## β-Si3N4(0001) with 6.0 NH2 and 6.0 NH per nm², surface N atom (bonded to 2 H and Si, and to Zn of the adsorbate; donating an H bond to N; level with the adsorbate-free surface's top heavy atom) beside the adsorbed product of the step N-H* + ZnEt2 → N-ZnEt* + C2H6, coverage 0.67 per nm²
r2SCAN on r2SCAN+rVV10 geometries results
remark: the product may have lower forms
ground-state q_Bader(N): -1.61 e
Bader charge on N in the core-hole state, including the charge of the hole: -1.42 e

## α-cristobalite SiO2(101) surface with 4.9 single silanol groups per nm², N atom (in C6H19BHfN3O2; bonded to 2 C and Hf; one of 3 alike) of the adsorbed product of the step B-O-H* + Hf(NMe2)4 → B-O-Hf(NMe2)3* + HNMe2 (earlier: BCl3 binds at O-H and loses Cl as HCl, then H2O replaces the grafted group's Cl with OH, releasing HCl (twice)), surface concentration Γ = 0.61 nm⁻²
r2SCAN on r2SCAN+rVV10 geometries results
remark: the product may have lower forms
ground-state q_Bader(N): -1.29 e
Bader charge on N in the core-hole state, including the charge of the hole: -1.20 e
Bader electrons gained by the adsorbate upon core-hole creation (overestimates the charge transfer): 0.09
CLS_max − CLS_min for N 1s over like atoms (initial state): 0.19 eV

## HfZrO4 in Pc, N on O's site next to a vacancy of O, polar orthorhombic phase, Hf and Zr in alternate (001) planes, charge +3, on the O site with 2 Hf at 2.04 to 2.14 Å and 1 Zr at 2.17 Å and the O site with 2 Zr at 2.03 to 2.16 Å and 1 Hf at 2.13 Å, atom: N with 1 O at 1.51 Å, 2 Hf at 2.17 to 2.34 Å and 1 Zr at 2.19 Å, part of the defect
r2SCAN results
N Bader charge q (ground state): -0.96 e

## bare CoSi2(111) slab whose topmost trilayer is Si–Co–Si, N atom (bonded to 2 C and Hf) of intact adsorbed Hf(NMe2)4, surface concentration Γ = 0.91 nm⁻²
r2SCAN on r2SCAN+rVV10 geometries results
ground-state q_Bader(N): -1.28 e

## AlN(10-10) with coadsorbed NH2 and H, one on each first-layer Al and N atom, respectively, surface N atom (bonded to 3 Al, and to Al of the adsorbate; 1.7 Å below the adsorbate-free surface's top heavy atom) beside the adsorbed product of the step N-H* + AlMe2Cl → N-AlMeCl* + CH4, surface concentration Γ = 1.08 nm⁻²
r2SCAN on r2SCAN+rVV10 geometries results
remark: the product may have lower forms
ground-state q_Bader(N): -2.41 e
Bader charge on N in the core-hole state, including the charge of the hole: -1.78 e

## GaN (gallium mononitride), As–As complex (As_N–As_N), charge +2, atom: N with 4 Ga at 1.91 to 1.98 Å, 3.5 Å from the defect
r2SCAN results
N Bader charge q (ground state): -1.58 e
Bader charge difference Δq of N (defective minus pristine crystal): 0.03 e

## hydroxylated (-111) face of monoclinic-phase HfO2 bearing 2.3 terminal and 2.3 bridging OH groups per square nanometer, N atom (in C9H24HfN3; bonded to 2 C and Hf, and to Hf of the surface; one of 2 alike) of the adsorbed product of the step O-H* + Hf(NEtMe)4 → O-Hf(NEtMe)3* + HNEtMe, surface concentration Γ = 0.76 nm⁻²
r2SCAN on r2SCAN+rVV10 geometries results
remark: the product may have lower forms
ground-state q_Bader(N): -1.28 e
Bader charge on N in the core-hole state, including the charge of the hole: -1.20 e
Bader electrons gained by the adsorbate upon core-hole creation (overestimates the charge transfer): 0.22
CLS_max − CLS_min for N 1s over like atoms (initial state): 0.13 eV

## Ir in Fm-3m, interstitial N at the coherent twin boundary on (111)
r2SCAN results
QTAIM charge of N at the energetically most favorable site in the fault: -0.93 e
shortest interatomic distance from N at its lowest-energy position in the fault: 1.906 Å
Bader charge of N far from the fault: -0.94 e
nearest-neighbor distance of N far from the fault: 1.905 Å
relaxation volume far from the fault: 10.6 Å³

## bare (0001) surface of α-Al2O3, N atom (bonded to 2 C and Zr) of intact adsorbed Zr(NEtMe)4, surface concentration Γ = 0.73 nm⁻²
r2SCAN on r2SCAN+rVV10 geometries results
ground-state q_Bader(N): -1.25 e
Bader charge on N in the core-hole state, including the charge of the hole: -1.19 e
Bader electrons gained by the adsorbate upon core-hole creation (overestimates the charge transfer): 0.19

## Si2N2O (disilicon dinitride oxide) in Cmc21, No. 36, N–B complex (N_O–B_Si), defect charge of +2
r2SCAN results
remark: the ground state's spin is unsure; the vacancy's electrons may be shared out unevenly
q_Bader(N) for one atom 0.8 Å from the defect center: -0.67 e
Bader charge of one N atom 2.0 Å from the defect center (lower value of the 2 types at that distance): -2.13 e
Bader charge of one N atom 2.0 Å from the defect center (higher value of the 2 types at that distance): -1.12 e
q_Bader(N) for one atom 2.1 Å from the defect center: -2.26 e
Bader charge of one Si atom 3.1 Å from the defect center (lower value of the 2 types at that distance): 2.95 e
Bader charge of one Si atom 3.1 Å from the defect center (higher value of the 2 types at that distance): 3.13 e

## bare TiN(100) surface, surface N atom (bonded to 5 Ti, and to Si of the adsorbate; level with the adsorbate-free surface's top heavy atom) beside intact adsorbed trisilylamine, surface concentration Γ = 0.86 nm⁻²
r2SCAN on r2SCAN+rVV10 geometries results
remark: at best metastable, as a reacted form is lower
ground-state q_Bader(N): -2.04 e
Bader charge on N in the core-hole state, including the charge of the hole: -1.64 e

## bare cubic TaN(100), distorted, N atom (bonded to 2 C and Si, and to Ta of the surface) of intact adsorbed SiMe3(NMe2), coverage 0.65 per nm²
r2SCAN on r2SCAN+rVV10 geometries results
remark: the thin slab distorts; the surface is metastable, as it has a lower form; at best metastable, as a reacted form is lower; the hole is probably overscreened in this small cell
Bader charge on N in the core-hole state, including the charge of the hole: -1.29 e
Bader electrons gained by the adsorbate upon core-hole creation (overestimates the charge transfer): 0.38